Calculated properties

Formula; Case; Method; Remark; Result
gaseous InMe2(dmae); name: (2-dimethylaminoethoxo)dimethylindium; G0W0@ωB97X-D3(BJ)//ωB97X-D3(BJ); not checked against measurements; "IE of occupied level 8, numbered from the top with degenerate levels merged 13.4 eV; IE of occupied level 9, numbered from the top with degenerate levels merged 13.8 eV; IE of occupied level 10, numbered from the top with degenerate levels merged 14.0 eV; IE of occupied level 11, numbered from the top with degenerate levels merged 14.7 eV; IE of occupied level 12, numbered from the top with degenerate levels merged 15.1 eV; IE of occupied level 13, numbered from the top with degenerate levels merged 16.3 eV"
reaction Ni(acac)2(g) + 5 AlH(CH3)2(g) → NiAl3(s) + 2 Al(acac)(CH3)2(g) + 5/2 H2(g) + 6 CH3(g); acac: acetylacetonate; rev-vdW-DF2; this method missed its lab check, putting depositions too far uphill; "ΔE_elec of reaction 2.34 eV; ΔG_rxn (200 °C, each gas at 1 bar) -0.17 eV; ΔG_rxn (300 °C, each gas at 1 bar) -0.63 eV; ΔG_rxn (400 °C, each gas at 1 bar) -1.07 eV"
ferroelectric orthorhombic hafnium(IV) oxide; C_O-Mg_Hf pair, charge +1, spin 1/2, on the O site with 3 Hf at a mean 2.10 Å, about C1 symmetry, nucleus: O with 1 Mg at 2.03 Å and 3 Hf at 2.14 to 2.22 Å, 3.21 Å from the atom with the most spin; HSE; the electron may be partly the host's own; "¹⁷O principal hyperfine coupling constant (smallest in magnitude) -6.64 MHz; principal component of A(¹⁷O) with the second-largest magnitude -6.68 MHz; ¹⁷O A-tensor eigenvalue of largest magnitude -12.9 MHz; core-polarisation term of the isotropic ¹⁷O HFCC 1.42 MHz"
AlMe2(OiPr) adsorbed on Si(111), with one Cl on each top Si atom; coverage 0.87 per nm², reacted: split into AlC4H10OCl (with Cl from the surface, unbound) and CH3 (on Si), 1 Al-C bond opened; rev-vdW-DF2//r2SCAN+rVV10; "not checked against measurements; counts from the monomer, though the vapour can be largely dimers; other products may be lower"; reactive adsorption energy E_ads vs. gas-phase adsorbate (more negative = stronger binding) -1.39 eV
an extra H atom in amorphous Ta4N; in one cell, at the highest saddle of the easiest endless path, with nearby atoms Ta 1.89, Ta 1.90, Ta 1.92 Å away; r²SCAN; a learned potential made the glass; "Bader charge on H -0.62 e; estimated hydrogen partial volume v_H 3.2 Å³; maximum atomic displacement in the host (occurring for Ta) 0.16 Å"
α-cristobalite SiO2(101) with 4.9 single silanols per nm²; "reaction O-SiHMe2* + O3 → O-SiMe2(OOOH)* (oxidant's insertion; following O-H* + SiH2Me2 → O-SiHMe2* + H2; the grafted Si is bonded to one O of the surface), 1.63 nm² cell"; transition-state theory on ωB97M-V//r2SCAN+rVV10; "not checked against measurements; one determinant describes ozone poorly"; "log10[k(300 °C)/s⁻¹], starting from the adsorbed state 8.2; log10[k(400 °C)/s⁻¹], starting from the adsorbed state 8.8"
the reaction HCOOH* → COOH* + H* on Mo(321) precovered with 10.8 F per nm²; 1.11 nm² cell; harmonic transition-state theory on RPBE//rev-vdW-DF2; the reactant is unbound in this method, so this means little; "decadic logarithm of the forward rate coefficient in s⁻¹ at 200 °C 3.6; decadic logarithm of the forward rate coefficient in s⁻¹ at 300 °C 5.1; decadic logarithm of the forward rate coefficient in s⁻¹ at 400 °C 6.1"
amorphous multicomponent oxide with In, Ga and Zn cations in a mole ratio of 2:3:1; "O atom (bonded to 1 In and 2 Ga; 2.68 Å from the defect) at an O vacancy with one H 3.0 Å away (charge -1; as H on metal; the missing O was bonded to 2 Ga and 1 Zn; the metals nearest to the vacant site are Zn at 1.8 Å, In at 2.0 Å, In at 2.5 Å, Ga at 3.3 Å and Ga at 3.5 Å)"; r²SCAN; "not checked against measurements; a learned potential made the glass; metals trap two of the electrons, and in HSE06 such forms are almost never as stable as charge +1; includes a lasting rearrangement of the glass; without the cell's charged background, about 0.2 eV higher per unit of positive charge; with the core hole its sign may differ"; "O 1s XPS binding energy shift (initial-state approximation) referenced to the mean of all O sites in the defect-free film 0.20 eV; change in the atom's initial-state O 1s binding energy on introducing the defect -0.19 eV"
the aqueous cleavage of the Si-O bond of Si(OH)2-O in the ring Si(OH)2O(SiH2O)3 (a cluster model of SiO2) by H3PO4; 3 further explicit waters, etchant at 1 mol/L, an alternative to the lowest path found, associative path; ωB97M-V/SMD//B3LYP-D4; this method missed its lab check; ΔG‡ at 25 °C (maximum rise in G from the reactants or any prior minimum) 76.6 kJ mol⁻¹
V_O near the interfaces of an Al2O3/SiO2 bilayer on Si(001); lower Si(001)/a-SiO2 interface (interface 4), 0.9 Å into the a-SiO2, site bonded to 2 Si; HSE; "one site in one model; a metastable level; includes a wider rearrangement of the stack; not converged with the cell's size; this method missed its lab check"; "energy level above the valence band of silicon for a vertical change of charge state from +2 to +1 0.74 eV; reorganization energy in the final charge state, q = +2 → +1 0.43 eV; energy level above the valence band of silicon for a vertical change of charge state from +1 to +2 0.00 eV; reorganization energy in the final charge state, q = +1 → +2 0.31 eV; mass-weighted displacement ΔQ between charge states +2 and +1 3.3 amu^½ Å"
wurtzite gallium mononitride; B_Ga-Sn_Ga pair, charge +1, C1 symmetry, local vibrational mode: the highest of 7; r²SCAN; may lie within the host's longitudinal optical band; "kinetic energy distribution (KED) fraction for the B atom in the defect 0.46; normalized kinetic energy distribution (KED) weight in the mode for a neighboring N atom 1.67 Å away from the defect's B 0.10; normalized kinetic energy distribution (KED) weight in the mode for a neighboring N atom 1.70 Å away from the defect's B 0.09; normalized kinetic energy distribution (KED) weight in the mode for a neighboring N atom 1.65 Å away from the defect's B 0.08; normalized kinetic energy distribution (KED) weight in the mode for a neighboring N atom 1.63 Å away from the defect's B 0.04; angle of the mode eigenvector to the crystallographic c axis at the defect's boron atom 73 °"
charge-compensated Ba-doped tetragonal Hf0.5Zr0.5O2 (P42/nmc) with Ba on 6.25% of cation sites and vacancies on 3.12% of O sites; Hf15Zr15Ba2O62 SQS supercell, one configuration, matched to the polar phase's (001) plane at -2% biaxial strain, own lowest-energy orientation; DFT-LDA; "the same calculation in r2SCAN+rVV10 missed its lab check; the tetragonal cell is distorted, and is tetragonal only on average"; energy above the polar Pca2_1 film -9.8 meV per formula unit